Compound	Symmetry	System	Method	Result	lab value
InCa3TlTe4	P4/nmm	-	r2SCAN	volume 32 Å³ per atom	-
AlCo2Si2	P-3m1	(0001)-oriented surface, slab: large	the study of adsorption in BEEF-vdW (on RPBE's structures)	spread of the adsorption energy of COOH over BEEF-vdW's ensemble 0.25 eV; spread of the adsorption energy of HCOO over BEEF-vdW's ensemble 0.26 eV; spread of the adsorption energy of COOH less that of HCOO over BEEF-vdW's ensemble 0.27 eV	-
Cd8CuAg15Ge8Se32	P1	(10-1)-oriented surface	r2SCAN	surface energy 0.3 J/m²	-
NaS2	P2/c	-	r2SCAN+rVV10	density 1.96 g/cm³; cohesive energy 3.01 eV/atom	NaS2 (I-42d): density = 2.08 g/cm³